Calculated properties

the splitting of surface-bound CH3CH2OH into surface-bound CH2CH2OH and one H adatom on Ru(0001) with C6H5C2H5 preadsorbed at an areal density of 1.3 nm⁻² (1.59 nm² cell, PhEt: ethylbenzene) was studied in harmonic transition-state theory on rev-vdW-DF2 (remark: this method missed its lab check on clean surfaces' barriers), where its lg(k_fwd/s⁻¹) at 200 °C equals 4.9, its lg(k_fwd/s⁻¹) at 300 °C equals 6.2, its lg(k_fwd/s⁻¹) at 400 °C equals 7.1 and its 300 °C reverse rate constant per site at unit coverages, log10(k/s⁻¹) equals 5.4.

Within harmonic transition-state theory on r2SCAN+rVV10//rev-vdW-DF2, dissociation of adsorbed MoOCl4 into MoCl4* and O* on Si-terminated t-MoSi2(112) (tetragonal) (remark: the same calculation in rev-vdW-DF2 missed its lab check on barriers; the surface itself rearranges; an earlier saddle may be higher; it probably has a faster way to split; only an estimate, as no saddle converged; further bonds break past the saddle) is found to have a lg(k_fwd/s⁻¹) at 200 °C of 10.9, a lg(k_fwd/s⁻¹) at 300 °C of 11.1, a lg(k_fwd/s⁻¹) at 400 °C of 11.3, a 300 °C reverse rate constant per site at unit coverages, log10(k/s⁻¹) of 6.9 and a log10 of the reactive sticking probability at 300 °C of 0.0.

Within harmonic transition-state theory on rev-vdW-DF2, AlH2Cl(a) → AlH2(a) + Cl(a) on the Mo(110) facet (remark: this method missed its lab check on barriers; no saddle, as the path falls straight to the products) is found to have a lg(k_fwd/s⁻¹) at 200 °C of 12.2, a lg(k_fwd/s⁻¹) at 300 °C of 12.2, a lg(k_fwd/s⁻¹) at 400 °C of 12.2, a 300 °C reverse rate constant per site at unit coverages, log10(k/s⁻¹) of 10.3 and a log10 of the reactive sticking probability at 300 °C of 0.0.

the elementary step AlBr2* + * → AlBr* + Br* on Al3Ta(110) with Al termination was studied in harmonic transition-state theory on rev-vdW-DF2 (remark: this method missed its lab check on barriers), where its lg(k_fwd/s⁻¹) at 200 °C equals 5.9, its lg(k_fwd/s⁻¹) at 300 °C equals 7.0 and its lg(k_fwd/s⁻¹) at 400 °C equals 7.8.

the surface reaction Rh(C2H5)(CO)2_ads → Rh(C2H4)(CO)2_ads + H_ads on RhAl(110), Al/Rh termination was studied in harmonic transition-state theory on rev-vdW-DF2 (remark: this method missed its lab check on barriers; the barrier may be too low, as DFT didn't follow the whole path), where its lg(k_fwd/s⁻¹) at 200 °C equals 9.6, its lg(k_fwd/s⁻¹) at 300 °C equals 10.1, its lg(k_fwd/s⁻¹) at 400 °C equals 10.5 and its 300 °C reverse rate constant per site at unit coverages, log10(k/s⁻¹) equals 4.2.

the reaction CHCC(O)CHCCC* → CHCC(O)CHC* + C2* on Ir(211) was studied in harmonic transition-state theory on rev-vdW-DF2 (remark: this method missed its lab check on barriers), where its lg(k_fwd/s⁻¹) at 200 °C equals 1.7, its lg(k_fwd/s⁻¹) at 300 °C equals 3.8, its lg(k_fwd/s⁻¹) at 400 °C equals 5.2 and its 300 °C reverse rate constant per site at unit coverages, log10(k/s⁻¹) equals -2.6.

Within harmonic transition-state theory on rev-vdW-DF2, the elementary step CH3N* + * → CH2N* + H* on NiSi2(111) with Si termination (remark: this method missed its lab check on barriers) is found to have a lg(k_fwd/s⁻¹) at 200 °C of 8.6, a lg(k_fwd/s⁻¹) at 300 °C of 9.3, a lg(k_fwd/s⁻¹) at 400 °C of 9.9 and a 300 °C reverse rate constant per site at unit coverages, log10(k/s⁻¹) of 7.4.

NHN(a) → N2(a) + H(a) on the Ni(111) facet was studied in harmonic transition-state theory on optB88-vdW//rev-vdW-DF2 (remark: the same calculation in rev-vdW-DF2 missed its lab check on barriers), where its lg(k_fwd/s⁻¹) at 200 °C equals 6.8, its lg(k_fwd/s⁻¹) at 300 °C equals 7.9, its lg(k_fwd/s⁻¹) at 400 °C equals 8.7 and its 300 °C reverse rate constant per site at unit coverages, log10(k/s⁻¹) equals -3.2.

Within harmonic transition-state theory on rev-vdW-DF2, the elementary step Al(C2H5)2F* + * → Al(C2H5)2* + F* on Al3Ti(110) with Al termination (remark: this method missed its lab check on barriers) is found to have a lg(k_fwd/s⁻¹) at 200 °C of 7.4, a lg(k_fwd/s⁻¹) at 300 °C of 8.4, a lg(k_fwd/s⁻¹) at 400 °C of 9.0, a 300 °C reverse rate constant per site at unit coverages, log10(k/s⁻¹) of 10.3 and a log10 of the reactive sticking probability at 300 °C of 0.0.

Within harmonic transition-state theory on optB88-vdW//rev-vdW-DF2, SiClF3* dissociation into SiF3* and Cl* on the Si-terminated C49-TiSi2(021) surface (a < c < b) (remark: the same calculation in rev-vdW-DF2 missed its lab check on barriers; the saddle is mainly another motion than the bond's breaking) is found to have a lg(k_fwd/s⁻¹) at 200 °C of 7.9, a lg(k_fwd/s⁻¹) at 300 °C of 8.6, a lg(k_fwd/s⁻¹) at 400 °C of 9.1, a 300 °C reverse rate constant per site at unit coverages, log10(k/s⁻¹) of 0.0 and a log10 of the reactive sticking probability at 300 °C of -4.6.

the reaction SiCl2CH2CHCH2* → SiClCH2CHCH2* + Cl* on Si-terminated IrSi(011) (axes b < a < c) was studied in harmonic transition-state theory on r2SCAN+rVV10//rev-vdW-DF2 (remark: the same calculation in rev-vdW-DF2 missed its lab check on barriers; no saddle was found on the path), where its lg(k_fwd/s⁻¹) at 200 °C equals 13.0, its lg(k_fwd/s⁻¹) at 300 °C equals 13.1, its lg(k_fwd/s⁻¹) at 400 °C equals 13.1 and its 300 °C reverse rate constant per site at unit coverages, log10(k/s⁻¹) equals 6.7.

the reaction Mo(NH)Cl2* → Mo(NH)Cl* + Cl* on Mo/N-terminated β-Mo2N(001) was studied in harmonic transition-state theory on optB88-vdW//rev-vdW-DF2 (remark: the same calculation in rev-vdW-DF2 missed its lab check on barriers), where its lg(k_fwd/s⁻¹) at 200 °C equals 12.5, its lg(k_fwd/s⁻¹) at 300 °C equals 12.4, its lg(k_fwd/s⁻¹) at 400 °C equals 12.4 and its 300 °C reverse rate constant per site at unit coverages, log10(k/s⁻¹) equals 9.1.